Calculated properties

Compound & System & Functional & Remark & Zn 1s BE shift (initial state only) vs. mean Zn BE of the defect-free film [eV] & Initial-state ΔBE(Zn 1s) vs. the same atom without the defect [eV] \\
\hline
amorphous InGaZnO4 & Zn atom (bonded to 3 O; to 4 O without the defect; 1.73 Å from the defect) at an O vacancy (charge 0; the missing O was bonded to 1 In, 1 Ga and 2 Zn; nearest metals Ga at 1.5 Å, Zn at 1.7 Å, In at 2.3 Å, Zn at 2.6 Å and Zn at 3.3 Å) & DFT-r2SCAN & not checked against measurements; a learned potential made the glass; with the core hole its sign may differ & 0.69 & 0.68 \\